DFT results

compound, symmetry, case, functional, remark, result
In₅LuRh, No. 123, -, PBEsol, -, electronic density of states near the Fermi level (within about 0.2 eV) 0.322 states/eV per atom
CrNZr₂, No. 194, -, PET-OMat-S (machine-learned potential), not the ground state, frequency of the lowest Γ-point optical mode (negative values denote imaginary frequencies) 46.21 cm^-1
ZnTi4In5, P4/mmm, -, LDA, -, calculated energy gap 0.0 eV
CeRu2As2, I4/mmm, +2% biaxial strain in the (001) plane, PBEsol, -, εzz (z normal to the (001) plane) -1.753 %